Simulation summary

We ran DFT-HSE06 on silver tellurite (space group C2/m, #12) and found that its calculated least direct gap is 3.28 eV, its calculated band gap with spin-orbit coupling is 3.09 eV and its calculated least direct gap with spin-orbit coupling is 3.19 eV.
We ran r2SCAN+SOC on Cs3Mg2SnCl9 (space group P-3m1) and found that its valence spin splitting is 0.00 meV, its valence spin splitting coefficient α is 0.00 eV Å, its conduction spin splitting is 0.00 meV and its conduction spin splitting coefficient α is 0.00 eV Å.
We ran DFT-r2SCAN on AmZrO3 (space group Pnma, #62) and found that its volume is 14 Å³ per atom.
We ran r2SCAN+rVV10 on Na2GaAlSe4 (space group I-4) and found that its mean Bader charge (Na) is 0.86 e, its mean Bader charge (Ga) is 1.12 e, its mean Bader charge (Al) is 2.24 e and its mean Bader charge (Se) is -1.27 e.
We ran DFT-r2SCAN on Y6MnSn2 (space group P-62m, #189) and found that its bulk modulus is 57 GPa.
When ScNbCo (space group C2/m, #12) is calculated with DFT-r2SCAN, the resistivity times mean free path along worst axis is 27.9 ×10⁻¹⁶ Ω m².
When SrPdZnSi2 (space group I-4m2) is calculated with DFT-r2SCAN, the mean interband ε2 from 800 to 2500 nm is 19.
When C28H30MnN6O8S2 (space group P-1, #2) is calculated with r2SCAN+rVV10, the mean electron mass is 6.70 electron masses.
When CuGaF6 (space group R-3, #148) is calculated with DFT-r2SCAN, the field gradient Vzz (Cu) is 0.05 ×10²¹ V/m², the field gradient's asymmetry (Cu) is 0.00, the quadrupole coupling size (Cu) is 0.264 MHz, the highest NQR line (Cu) is 0.132 MHz, the field gradient Vzz (Ga) is -0.44 ×10²¹ V/m² and the field gradient's asymmetry (Ga) is 0.00.
We ran DFT-r2SCAN on MgPd6Bi (space group P4/mmm, #123) and found that its mean Bader basin volume (Mg) is 5.5 Å³, its mean Bader basin volume (Pd) is 17.7 Å³ and its mean Bader basin volume (Bi) is 17.9 Å³.
We ran r2SCAN+rVV10 on cadmium phosphorus triselenide (space group C2/m, #12) and found that its hole mass (along b) is 0.51 m_e, its hole mass (at 9° from the normal to the bc plane) is 0.59 m_e and its hole mass (at 9° from c) is 3.3 m_e.
When Rb3CeTb3Se8 (space group R-3m, #166) is calculated with r2SCAN+rVV10, the energy of formation is -2.0 eV per atom.